Q: What does r2SCAN give for interstitial O in amorphous Ga-Zn oxide (Ga:Zn = 1:5) (charge 0, as a peroxide ion, with O bonded to Zn at 1.93 Å, Zn at 1.95 Å, and O bonded to Zn at 1.95 Å, Ga at 1.98 Å) (remark: a learned potential made the glass)?
A: The O-O bond length is 1.491 Å, the highest harmonic wavenumber of the defect's atoms, with the host held is 870 cm-1 and the mean Bader charge of that O is -0.70 e.

Q: What does r2SCAN give for an O atom (bonded to 3 In; 3.11 Å from the defect) at interstitial H (charge -1; as H on metal; nearest metals In at 1.9 Å, In at 2.1 Å, In at 3.6 Å, In at 3.7 Å and In at 3.8 Å) in amorphous InZnO_x (In/Zn = 2/1) (remark: not checked against measurements; a learned potential made the glass; usually not the lowest form at this charge; without the cell's charged background, about 0.2 eV higher per unit of positive charge; with the core hole its sign may differ)?
A: The initial-state O 1s binding-energy shift (relative to its element's mean in the defect-free film) is -0.52 eV and the initial-state O 1s binding-energy shift (relative to the same atom without the defect) is 0.08 eV.

Q: What does RPBE-D3//r2SCAN+rVV10 give for adsorbed C2H6 on 4H-SiC(0001):H with every surface Si site bearing one H (coverage 1.02 per nm², intact) (remark: not checked against measurements)?
A: The adsorption energy (negative if bound) is -0.17 eV.

Q: What does HSE06 on r2SCAN geometries give for a Ga atom (bonded to 5 O; 3.97 Å from the defect) at an O vacancy (charge +2; the missing O was bonded to 2 In and 1 Ga; nearest metals Ga at 2.4 Å, In at 2.5 Å, In at 2.5 Å, Ga at 3.0 Å and Zn at 3.1 Å) in InGaZnO4 in the amorphous phase (remark: such values missed their lab check; a learned potential made the glass)?
A: The quadrupole coupling C_Q of ⁷¹Ga is -11.9 MHz.

Q: What does PBEsol ΔSCF on r2SCAN+rVV10 geometries give for an F atom (bonded to Si of the surface; one of 2 alike) of reacted NF3 (split into FN (on Si) and 2 × F (on Si)) on Si(100)-(2×1), with one H on each dimer atom (coverage 0.85 per nm²) (remark: other products may be lower)?
A: The core-level F 1s binding energy (from the vacuum level of the adsorbate-free surface, calibrated to one measured line) is 690.87 eV.

Task: estimate the r2SCAN+rVV10 result for a 3-layer stack of H-MoTe2 in AbA BcB CaC stacking (sites lettered from the bottom, anions in capitals) (remark: not checked against measurements).
Answer: mean electrostatic potential at layer 2's atoms minus layer 1's (from the bottom) -45.1 mV, electron transfer upward from layer 1 to layer 2 1.45 ×10¹² cm⁻², mean electrostatic potential at layer 3's atoms minus layer 2's (from the bottom) -57.3 mV and electron transfer upward from layer 2 to layer 3 1.64 ×10¹² cm⁻²

Q: What does ωB97M-V without VV10//ωB97X-D3(BJ) give for gaseous In(EtCp)Me (name: (ethylcyclopentadienyl)(methyl)indium)?
A: The dipole moment is 0.87 D.

Q: What does RPBE//rev-vdW-DF2 give for cyclo[CH(O)CH2CH2CHCHCH2CH2CH]_ad + O_ad → cyclo[CCH2CH2CH(O)CHCH2CH2CH]_ad + OH_ad on the (0001) surface of Ru?
A: The activation barrier from the separately adsorbed reactants is 1.25 eV.

Q: What does ωB97M(2)//PBE0-D3(BJ) give for the gas-phase reaction Al(C2H5)2(dmap) → Al(CH3N(CH2)CH2CH(CH3)O)(C2H5) + C2H6 (dmap: 1-dimethylamino-2-propoxide) (remark: the same calculation in ωB97M-V missed its lab check on main-group barriers)?
A: The activation enthalpy at 298 K (one step) is 233.7 kJ/mol.

Task: estimate the transition-state theory on HSE06-D3(BJ)//r2SCAN+rVV10 with a ωB97M-V cluster correction result for the reaction O-H* + SiH3Me → O-SiH2Me* + H2 (first ligand exchange) on amorphous SiO2 with 4.1 OH per nm² (1.45 nm² cell) (remark: r2SCAN+rVV10 missed its lab check on barriers; one patch of a glass that a learned potential made).
Answer: log10 of the rate constant of crossing the barrier in s⁻¹ (from the adsorbed state, 300 °C) -3.5 and log10 of the rate constant of crossing the barrier in s⁻¹ (from the adsorbed state, 400 °C) -1.3

Task: estimate the ωB97M-V//ωB97X-D3(BJ) result for the gas-phase dissociation InMeI⁺ → InI⁺ + CH3 (remark: not checked against measurements).
Answer: dissociation energy at 0 K 2.79 eV

Task: estimate the r2SCAN result for AlN (P63mc) (wurtzite structure, under a constant hydrostatic pressure of 4 GPa, in tension along [0001], other stresses relaxed, stress and strain counted from the hydrostatic state).
Answer: volume change (at 15% tensile strain) 11.5 %, volume change (at 17.5% tensile strain) 14.1 %, volume change (at 18.8% tensile strain) 15.5 % and volume change (at 20% tensile strain) 16.9 %

Task: estimate the r2SCAN+rVV10 result for a surface Ir atom (bonded to 9 Ir, and to Cl of the adsorbate; level with the adsorbate-free surface's top heavy atom; one of 4 alike) beside reacted MoOCl4 (split into Cl3MoO (on Ir) and Cl (on Ir)) on clean (111) surface of iridium (coverage 0.98 per nm²) (remark: other products may be lower).
Answer: shortest bond length Ir-Ir 2.64 Å, longest bond length Ir-Ir 2.78 Å and bond length Ir-Cl (to the adsorbate) 2.50 Å

Task: estimate the PBEsol result for in-plane C diffusion in the Σ5 (310)/[001] symmetric tilt GB of BCC Mo (remark: the same calculation in r2SCAN missed its lab check).
Answer: activation energy including any defect formation (along [001]) 1.68 eV, activation energy including any defect formation (along [1-30]) 1.68 eV, activation energy in the easiest direction minus the bulk's 0.34 eV and activation energy in the easiest direction minus the bulk's, plus the segregation energy -2.01 eV

Q: What does r2SCAN+rVV10 on r2SCAN geometries give for one extra Al atom in phosphosilicate glass whose P:Si atomic ratio is 1:8 (mean over cells' lowest sites) (remark: not checked against measurements; the glass is a bond-switching model; charge or spin leaves the guest in some cells)?
A: The transition level above valence band (+1/0) is 3.16 eV.

Q: What does PBEsol ΔSCF on r2SCAN geometries give for the F–Sn complex (F_O–Sn_Hf) in monoclinic HfO2 (P21/c) (charge +1, on the O site with 3 Hf at 2.04 to 2.14 Å, atom: F with 2 Hf at 2.13 to 2.16 Å, 1 Sn at 2.35 Å and 4 O at 2.50 to 2.72 Å, part of the defect) (remark: such values missed their lab check, which had only other elements)?
A: The core-level F 1s binding-energy shift (relative to F on O's site at charge +1) is -0.23 eV.